Computed values

[r2SCAN+rVV10 shifted to the HSE06 gap] Cs2Hg3Sn2S8 (cesium mercury tin sulfide) (space group P-1, no. 2): computed onset–gap separation (E_onset − E_gap) = 0.23 eV, photon energy at which the direct absorption coefficient reaches 10 μm⁻¹ = 3.44 eV, direct contribution to the absorption coefficient at 589 nm = 0.00 per μm, ideal solar cell efficiency η (thickness L = 0.5 μm, direct absorption) = 5.7 %